DFT results

- Br6 La1 Na2 Tl1 (space group R3): r2SCAN+rVV10 in-plane (ab) hole effective mass 3.0 m₀, hole effective mass along the c axis 14 m₀
- Fr1 H1 Mn1 O10 P3 (space group C2): r2SCAN+U hole effective mass along [010] 3.5 m₀, m_h* along a 3.5 m₀